Computed values

PBEsol gives monoclinic MnFe₃Sn₂F₁₂ (space group C2, No. 5) (remark: doubtful: the cell and its end members may not have kept one structure) an energy of mixing ΔE_mix (reference states: Mn₂SnF₆ and Fe₂SnF₆, both in space group P3̄1m) of 10.33 meV per atom.
r2SCAN predicts that monoclinic Mn₃FeSn₂F₁₂ (space group C2, No. 5) (remark: doubtful: the cell and its end members may not have kept one structure) has an energy of mixing ΔE_mix (reference states: Mn₂SnF₆ and Fe₂SnF₆, both in space group P3̄1m) of -2.220 meV per atom.